Calculated properties

## Tl$_4$VCl$_7$ (C2/m, No. 12)
r2SCAN+U+rVV10 results
shortest V–Cl bond length: 2.36 angstrom
shortest Tl–Cl bond length: 2.86 angstrom

## Ca$_3$In$_2$Ge$_3$O$_{12}$ garnet
r2SCAN results
shortest Ge–O bond length: 1.77 angstrom
shortest In–O bond length: 2.15 angstrom
shortest Ca–O bond length: 2.43 angstrom

## Ti$_8$Ge$_2$C$_3$N$_3$ (P$\bar{3}$m1, No. 164)
r2SCAN results
shortest Ti–C bond length: 2.07 angstrom
shortest Ti–N bond length: 2.09 angstrom
shortest Ti–Ge bond length: 2.72 angstrom

## Hf$_3$Zr$_6$O (Cmc2$_1$, No. 36)
r2SCAN results
shortest Hf–O bond length: 2.24 angstrom
shortest Zr–O bond length: 2.28 angstrom
shortest Zr–Zr bond length: 3.15 angstrom
shortest Hf–Zr bond length: 3.16 angstrom

## Zr6CO (P-31c)
r2SCAN results
shortest Zr–C bond length: 2.28 angstrom
shortest Zr–O bond length: 2.29 angstrom

## Mg$_3$Ag$_3$Al$_2$ (Immm, No. 71)
r2SCAN results
shortest Ag–Al bond length: 2.69 angstrom
shortest Mg–Ag bond length: 2.82 angstrom

## K$_2$NaCa$_2$TiSi$_7$O$_{19}$(OH) (P$\bar{1}$, No. 2)
r2SCAN results
shortest H–O bond length: 0.98 angstrom
shortest Si–O bond length: 1.57 angstrom
shortest Ti–O bond length: 1.85 angstrom
shortest Ca–O bond length: 2.23 angstrom
shortest Na–O bond length: 2.23 angstrom
shortest K–O bond length: 2.75 angstrom

## Rb2Hg3Te2 (C2/m)
r2SCAN+rVV10 results
shortest Hg–Hg bond length: 2.75 angstrom
shortest Hg–Te bond length: 3.06 angstrom
shortest Rb–Hg bond length: 3.58 angstrom

## Na2NiNpO6 (I4/mmm)
r2SCAN+U results
shortest Ni–O bond length: 1.87 angstrom
shortest Np–O bond length: 1.92 angstrom
shortest Na–O bond length: 2.76 angstrom

## MgP$_2$ (Pna2$_1$, No. 33)
r2SCAN results
shortest P–P bond length: 2.17 angstrom
shortest Mg–P bond length: 2.55 angstrom

## Cs$_2$Na$_3$InO$_4$ (P2$_1$/c, No. 14)
r2SCAN results
shortest In–O bond length: 2.07 angstrom
shortest Na–O bond length: 2.27 angstrom
shortest Cs–O bond length: 2.97 angstrom

## C18H8BrCl2F3N4 (P-1)
r2SCAN+rVV10 results
shortest C–Br bond length: 1.89 angstrom

## CaY$_2$Mg$_2$ (Cmcm, No. 63)
r2SCAN results
shortest Y–Mg bond length: 3.30 angstrom
shortest Ca–Mg bond length: 3.38 angstrom

## BiAm$_3$O$_3$ (C2/m, No. 12)
r2SCAN results
shortest Am–O bond length: 2.26 angstrom
shortest Bi–Am bond length: 3.36 angstrom

## Mg$_2$TeI$_2$ (R$\bar{3}$m, No. 166)
r2SCAN+rVV10 results
shortest Mg–I bond length: 2.92 angstrom
shortest Mg–Te bond length: 2.96 angstrom

## MgZrAgAu (F$\bar{4}$3m, No. 216)
r2SCAN results
shortest Mg–Au bond length: 2.90 angstrom
shortest Zr–Ag bond length: 2.90 angstrom

## UI2Cl (Cmcm)
r2SCAN+rVV10 results
shortest U–Cl bond length: 2.77 angstrom
shortest U–I bond length: 3.27 angstrom

## Sr$_3$Zn$_2$Sn$_7$ (Cmmm, No. 65)
r2SCAN results
shortest Zn–Sn bond length: 2.61 angstrom
shortest Sr–Sn bond length: 3.40 angstrom

## LiHfSnS$_4$ (Imma, No. 74)
r2SCAN results
shortest Li–S bond length: 2.45 angstrom
shortest Hf–S bond length: 2.53 angstrom
shortest Sn–S bond length: 2.67 angstrom

## Sr2FeIr2 (Immm)
r2SCAN results
shortest Fe–Ir bond length: 2.55 angstrom
shortest Sr–Ir bond length: 3.16 angstrom

## MgAu2Zn3 (Immm)
r2SCAN results
shortest Zn–Zn bond length: 2.54 angstrom
shortest Au–Zn bond length: 2.58 angstrom
shortest Mg–Au bond length: 2.79 angstrom

## La$_3$Pt$_2$Cu$_4$ (C2/m, No. 12)
r2SCAN results
shortest Cu–Cu bond length: 2.41 angstrom
shortest Pt–Cu bond length: 2.56 angstrom
shortest La–Pt bond length: 3.10 angstrom

## Rb$_2$In$_2$B$_2$P$_4$O$_{16}$(OH)$_2$ (P$\bar{1}$, No. 2)
r2SCAN results
shortest H–O bond length: 0.97 angstrom
shortest B–O bond length: 1.45 angstrom
shortest P–O bond length: 1.51 angstrom
shortest In–O bond length: 2.13 angstrom
shortest Rb–O bond length: 2.90 angstrom

## Y$_4$SbTe$_7$ (P$\bar{4}$m2, No. 115)
r2SCAN+rVV10 results
shortest Sb–Te bond length: 3.10 angstrom
shortest Te–Te bond length: 3.10 angstrom
shortest Y–Te bond length: 3.17 angstrom